{"compound": "wurtzite AlN(0001) film sandwiched between O-terminated IrO2(101) electrodes under short-circuit conditions", "system": "8 cation planes thick, rutile IrO2 strained to fit the film, single domain, polarized from bottom to top, with one N vacancy in the outermost layer at the top interface, one per 50 Å², neutral cell", "method": "r2SCAN+rVV10", "remark": "not checked against measurements; an electrode reconstructed", "distance from the emptied site to the nearest O (after relaxation) [Å]": 2.55, "distance from the emptied site to the nearest N (after relaxation) [Å]": 2.94, "distance from the emptied site to the nearest Ir (after relaxation) [Å]": 2.77, "distance from the emptied site to the nearest Al (after relaxation) [Å]": 1.86}